Calculated properties

We ran a learned potential, on a structure that the potential relaxed and DFT didn't on Y3Sb2Te3 (I4/mmm, no. 139) and found that its volume after relaxation with a machine-learning interatomic potential instead of DFT is 29.20 Å³/atom, its MLIP formation energy (MLIP-relaxed structure, no DFT relaxation) is -1.394 eV/atom and its energy relative to competing phases from a machine-learning potential, on a geometry optimized with the potential but not with DFT is 33 meV/atom.
When the (111) surface of Tl2SnCl6 (Fm-3m) is calculated with r2SCAN, the E_vac − E_VBM is 7.65 eV.
We ran PBEsol on GaPr4La2Li2 (I4/mmm, no. 139) and found that its bulk modulus B0 is 30 GPa.
We ran PBEsol on a (10-12) slab of Hf5Si3B (P63/mcm, no. 193) and found that its work function Φ is 4.00 eV.
We ran the Boltzmann equation for a metal (on r2SCAN's electron-phonon coupling, with PBEsol's spin-orbit correction) on ScHfZrN3 (P3m1) (spin-orbit: if heavy) and found that its phonon contribution to the electrical resistivity at 300 K at the r2SCAN level, with any spin-orbit coupling (SOC) correction included is 17.89 μΩ cm, its ρph(300 K) along the best-conducting direction (r2SCAN, SOC-corrected where applicable) is 16.64 μΩ cm, its ρ_max/ρ_min over directions (r2SCAN, SOC-corrected where applicable) is 1.27, its conduction-electron mean free path at 300 K calculated with r2SCAN plus any correction for spin-orbit interaction is 6.5 nm, its Drude relaxation time at 300 K (r2SCAN, with any spin-orbit correction) is 6.9 fs and its 300 K resistivity of 8-nm-wide square nanowires from r2SCAN, corrected for spin-orbit interaction where applicable is 27.5 μΩ cm.
We ran r2SCAN+rVV10 on body-centered cubic sulfur(VI) fluoride and found that its mass per unit volume is 2.62 g/cc, its formation energy with respect to competing phases is 13 meV/atom and its cohesive energy per atom is 3.10 eV/atom. Experimentally, SF6 (phase not stated) has a density of 2.51 g/cm³ (solid).
We ran B3LYP on CaGe3Se4 (P1, no. 1) and found that its mean atomic volume is 27.2 Å³/atom.
When a (01-12) slab of trifluoramine (NF3) (R3c, no. 161) is calculated with r2SCAN+rVV10, the surface energy γ is 0.06 J m-2.
We ran HSE06 on SnHg2Ag3CsAs4Se12 (P-42c, no. 112) and found that its calculated band gap is 1.79 eV.
We ran r2SCAN on Ru2Sr5O9 (I4/mmm, no. 139) (no spin) and found that its mass per unit volume is 5.76 g/cc, its cohesive energy per atom is 5.35 eV/atom and its density of states at the Fermi level is 0.419 per eV per atom.
When Pb2TeI2 (R-3m, no. 166) is calculated with HSE06 with spin-orbit coupling where it matters, at 300 K, the hole density-of-states effective mass (HSE06) is 0.37 m_0 and the m*_DOS,e (HSE06) is 0.32 m_0.
When Sn36Al6La6Sb11 (P-3m1, no. 164) is calculated with r2SCAN, the calculated band gap is 0.00 eV.
We ran r2SCAN on V4LaCa3O12 (Im-3, no. 204) and found that its formation enthalpy is -3.10 eV/atom.
When In2CdGeN4 (Pmn21, no. 31) is calculated with r2SCAN, the shear modulus G is 64 GPa and the Young modulus is 169 GPa.
We ran r2SCAN on a (31-1) slab of Mn2U2C3 (C2/m, no. 12) and found that its work function Φ is 3.13 eV.
We ran HSE06 on β-silver orthomolybdate and found that its net spin moment is 0.00 μB/atom.
When Be5Co (F-43m, no. 216) is calculated with r2SCAN, the mean atomic volume is 8.0 Å³/atom.
We ran HSE06, on the structure from r2SCAN, of the electrons alone, at long wavelengths on zinc tellurite (ZnTeO3) (Pnma, no. 62) and found that its birefringence Δn calculated with HSE06 is 0.165 and its n_HSE06 is 2.155.
When a (110) slab of AlScY2O (P4/mmm, no. 123) is calculated with r2SCAN, the surface energy γ is 1.35 J m-2.
We ran r2SCAN on B2 nickel monoaluminide (Pm-3m, no. 221) and found that its current spin polarisation (positive for majority spin) is 0.00 %, its ωp,min over all directions is 7.34 eV, its largest plasma energy ħω_p along any direction is 7.34 eV, its product of bulk resistivity and electron mean free path is 7.3 10⁻¹⁶ Ω m², its product of bulk resistivity and mean free path along the most favourable axis is 7.3 10⁻¹⁶ Ω m² and its product of bulk resistivity and mean free path along the least favourable axis is 7.3 10⁻¹⁶ Ω m².
We ran HSE06 with spin-orbit coupling on HgCu2SiTe2S2 (C2, no. 5) and found that its CBM k-linear spin-splitting strength (HSE06+SOC) is 0.20 eV Å, its overall proportion of CBM spin polarization along one axis from HSE06 is 82 %, its difference between the minimum direct gap and the fundamental gap (HSE06+SOC) is 0.00 eV, its overall proportion of VBM spin polarization along one axis from HSE06 is 96 %, its valley splitting energy at the top of the valence band with the HSE06 hybrid functional is 0.000 meV and its relative weight of the Rashba component in the HSE06 conduction-band-edge spin texture is 73 %.
When KGeSb (P63mc, no. 186) (temperature: 300, bands: hse06, carriers: electrons, doping: 19) is calculated with AMSET without the carriers' screening of phonons (r2SCAN's bands fitted to HSE06's, with spin-orbit coupling), the n-type carrier mobility at 300 K computed with AMSET is 340 cm² V⁻¹ s⁻¹, the AMSET electron mobility along the second-best axis at 300 K is 428 cm² V⁻¹ s⁻¹, the relative contribution of polar optical phonons to electron scattering in the pure crystal at 300 K is 87 %, the Fröhlich scattering rate for electrons in the pristine material at 300 K is 19.9 per ps, the electron mobility at n = 10¹⁹ cm⁻³ and 300 K (AMSET) is 212 cm² V⁻¹ s⁻¹ and the AMSET n-type conductivity at 300 K for n = 10¹⁹ cm⁻³ is 339 S/cm.
When Al4CuCaAs2 (R-3m, no. 166) is calculated with r2SCAN, the mass per unit volume is 3.89 g/cc, the formation energy with respect to competing phases is 127 meV/atom, the cohesive energy per atom is 3.75 eV/atom and the density of states at the Fermi level is 0.29 per eV per atom.
We ran r2SCAN+rVV10 on ScBiSe3 (P21/m, no. 11) and found that its shear modulus G is 20 GPa and its Young modulus is 50 GPa.